DFT results

HSE run on an O vacancy holding one H in amorphous Ga2O3 (remark: a learned potential made the glass; not checked against measurements) finished: std. dev. of ΔE_r per H over sites, vacancy filled from H2 gas, charge 0 when empty and +1 when filled, Fermi level at the conduction band minimum = 0.33 eV, std. dev. of ΔE_r per H over sites, vacancy filled from H2 gas, charge +2 when empty and +1 when filled, Fermi level at the conduction band minimum = 0.49 eV